DFT results

crystal	case	functional	remark	result
low-cristobalite SiO$_2$ (101) facet terminated by single silanols at 4.9/nm²	N atom (in H4NSi; bonded to 2 H and Si; accepting an H bond from O) of the adsorbed product of the step O-SiH2(NEt2)* + NH3 → O-SiH2(NH2)* + HNEt2 (earlier: SiH2(NEt2)2 binds at O-H and loses NEt2 as HNEt2), coverage 0.61 × 10¹⁴ cm⁻²	PBEsol ΔSCF on r2SCAN+rVV10 geometries	its lab check passed, but had no case like this; the product may have lower forms	N 1s binding energy (referenced to the vacuum level of the adsorbate-free surface, calibrated to one measured line) 404.91 eV
(0001)-oriented β-Si$_3$N$_4$ with surface concentrations of 6.0 × 10¹⁴ NH$_2$/cm² and 6.0 × 10¹⁴ NH/cm²	surface N atom (bonded to H and Si, and to Hf of the adsorbate; accepting an H bond from N; 0.1 Å above the adsorbate-free surface's top heavy atom) beside the adsorbed product of the step N-H* + Hf(NEtMe)4 → N-Hf(NEtMe)3* + HNEtMe, coverage 0.67 × 10¹⁴ cm⁻²	r2SCAN ΔSCF on r2SCAN+rVV10 geometries	its lab check passed, but had no case like this; the product may have lower forms	N 1s binding energy (referenced to the vacuum level of the adsorbate-free surface, calibrated to one measured line) 400.27 eV; XPS chemical shift of N 1s from the substrate component -0.15 eV; N 1s BE shift from the substrate line (initial-state part only) -0.18 eV; relaxation contribution to the N 1s chemical shift with respect to the substrate peak 0.03 eV